First-principles data

Task: estimate the HSE06+D3(BJ) result for V_O near the interface of amorphous Al2O3 deposited on monolayer MoS2 (d = 2.6 Å from interface 2 into a-Al2O3, local coordination 3 × Al) (remark: one site in one model; shallow levels aren't counted; a nearby site is lower; a lower state of another sort isn't counted; a lower structure may be missing).
Answer: most stable charge state for EF at the valence band maximum of monolayer MoS2 2 e and stable charge state with the Fermi level at the conduction band minimum of monolayer MoS2 0.00 e